Computed values

Compound  Method  Remark  Reaction enthalpy ΔHr (298 K) [kJ mol⁻¹]
reaction of TiCl3F with HCl to form TiCl4 and HF in the gas phase  CCSD(T)//ωB97X-D3(BJ)  the same calculation in ωB97M-V missed its lab check on transition metals' reaction enthalpies  15.7